{"formula": "tetragonal BaAuIn₃", "sg": "I4mm", "xc": "r2SCAN+rVV10", "total magnetic moment per atom [Bohr magnetons per atom]": 0.0}
{"formula": "orthorhombic HgTe₂O₅", "sg": "Pbcn", "xc": "an independent-particle absorption spectrum (r2SCAN, shifted to HSE06's gap)", "birefringence at 589 nm": 0.025, "index of refraction at 589 nm": 2.15, "calculated absorption onset relative to the band gap [eV]": 0.48}
{"formula": "tetragonal K₂CdI₂F₂", "sg": "I4/mmm", "xc": "optB86b-vdW", "volume per atom [Å^3/atom]": 27}
{"formula": "Na2Sm3O(BO3)3", "sg": "Cm", "xc": "hybrid DFT (HSE06)", "remark": "4f levels left out", "calculated band gap Eg [eV]": 5.0}
{"formula": "trigonal Li₃Cu₂P₂", "sg": "P3m1", "xc": "DFT (r2SCAN)", "heat of formation [eV atom⁻¹]": -0.5}
{"formula": "rutile-type chromium dioxide", "xc": "r2SCAN+rVV10", "density [g/cc]": 4.97, "cohesive energy [eV atom⁻¹]": 5.39, "N(EF) [per eV per atom]": 0.14, "lab value": "density = 4.89 g/cm³ (rutile, X-ray density), cohesive energy = 5.16 eV per atom"}
{"formula": "cubic KTO", "sg": "Pm3̄m", "xc": "r2SCAN, of the electrons alone, at long wavelengths", "Δn": 0.000, "refractive index (RI)": 2.214, "lab value": "refractive index = 2.24 (cubic, single crystal, at 623 nm)"}
{"formula": "trigonal ScBe₄P₄", "sg": "P3̄m1", "xc": "DFT (r2SCAN)", "electrical resistivity due to phonon scattering at room temperature in the direction of highest conductivity, calculated with r²SCAN [micro-ohm cm]": 37.81, "ratio of the largest to the smallest principal resistivity calculated with r2SCAN": 1.72, "r2SCAN electron-phonon resistivity at 77 K in the Ziman approximation [micro-ohm cm]": 4.37, "relative temperature coefficient of the electron-phonon resistivity, d(ln ρ)/dT, at room temperature [% per K]": 0.437, "τ_Drude (300 K, r2SCAN) [fs]": 11.9, "r2SCAN plasma frequency [eV]": 3.06}
{"formula": "cubic BiRhTe", "sg": "P2₁3", "case": "temperature: 300, grain: 50", "xc": "DFT (r2SCAN)", "bulk-normalised phonon thermal conductivity κph/κph,bulk at grain size d = 50 nm and T = 300 K (r2SCAN) [%]": 37}
{"formula": "tetragonal Tl₅Se₂I", "sg": "I4/mcm", "xc": "r2SCAN+rVV10, averaged at 300 K", "average hole effective mass [mₑ]": 0.36}
{"formula": "tetragonal RbAgF₃", "sg": "I4/mcm", "xc": "isotropic Eliashberg theory in PBEsol", "superconducting transition temperature from isotropic Eliashberg theory [K]": 0.5}
{"formula": "WMn2B4", "sg": "Immm", "xc": "DFT (r2SCAN)", "density [g/cc]": 9.37, "signed distance to the hull of all other phases (positive above) [meV per atom]": 37, "cohesive energy [eV atom⁻¹]": 5.99, "N(EF) [per eV per atom]": 0.30}